According to r2SCAN meta-GGA, triclinic Ba2Fe2O5 (P1) (remark: not an altermagnet) has a current spin polarization P (maximized over direction) of 0.00 %, a maximal altermagnetic spin-splitting energy of 0.00 eV and a mean altermagnetic spin-splitting energy ⟨ΔE⟩ of 0.000 eV.

At the r2SCAN meta-GGA level, Sc4FeGa12 (Im-3m) (remark: not an altermagnet) shows a current spin polarization P (maximized over direction) of 0.00 %, a maximal altermagnetic spin-splitting energy of 0.00 eV and a mean altermagnetic spin-splitting energy ⟨ΔE⟩ of 0.000 eV.

At the r2SCAN+rVV10 level, Mn6CN2 (Pnnm) shows a current spin polarization P (maximized over direction) of 17 %.

According to r2SCAN+U, tetragonal BaCu2O3 (I4_1/amd) (remark: not an altermagnet) has a current spin polarization P (maximized over direction) of 0.00 %, a maximal altermagnetic spin-splitting energy of 0.00 eV and a mean altermagnetic spin-splitting energy ⟨ΔE⟩ of 0.000 eV.

According to r2SCAN meta-GGA, Ca2HfRuO6 (Cc) (remark: not an altermagnet) has a current spin polarization P (maximized over direction) of 0.00 %, a maximal altermagnetic spin-splitting energy of 0.00 eV and a mean altermagnetic spin-splitting energy ⟨ΔE⟩ of 0.000 eV.

At the r2SCAN+U level, monoclinic BaCeCl5 (C2/c) (remark: not an altermagnet) shows a current spin polarization P (maximized over direction) of 0.00 %, a maximal altermagnetic spin-splitting energy of 0.00 eV and a mean altermagnetic spin-splitting energy ⟨ΔE⟩ of 0.000 eV.

At the r2SCAN meta-GGA level, monoclinic Tb2Mn2O5 (Cm) (remark: not an altermagnet) shows a current spin polarization P (maximized over direction) of 0.00 %, a maximal altermagnetic spin-splitting energy of 0.00 eV and a mean altermagnetic spin-splitting energy ⟨ΔE⟩ of 0.000 eV.

At the r2SCAN+U level, tetragonal Cu3SiO4 (I-42m) (remark: not an altermagnet) shows a current spin polarization P (maximized over direction) of 0.00 %, a maximal altermagnetic spin-splitting energy of 0.00 eV and a mean altermagnetic spin-splitting energy ⟨ΔE⟩ of 0.000 eV.

At the r2SCAN+U level, monoclinic GeVF5 (C2/c) (remark: not an altermagnet) shows a current spin polarization P (maximized over direction) of 0.00 %, a maximal altermagnetic spin-splitting energy of 0.00 eV and a mean altermagnetic spin-splitting energy ⟨ΔE⟩ of 0.000 eV.

According to r2SCAN+U, monoclinic MnFeF6 (P2/c) has a current spin polarization P (maximized over direction) of 0.00 %, a maximal altermagnetic spin-splitting energy of 0.00 eV, a mean altermagnetic spin-splitting energy ⟨ΔE⟩ of 0.000 eV and an energy of the lowest non-altermagnetic order relative to the lowest altermagnetic order of -13.8 meV per magnetic atom.

According to r2SCAN meta-GGA, triclinic AgOF (P-1) (remark: not an altermagnet) has a current spin polarization P (maximized over direction) of 0.00 %, a maximal altermagnetic spin-splitting energy of 0.00 eV and a mean altermagnetic spin-splitting energy ⟨ΔE⟩ of 0.000 eV.